First-principles data

According to r²SCAN, the (331) surface of Li2NiSn (space group F-43m) (no spin) has a specific surface energy of 0.92 J m-2.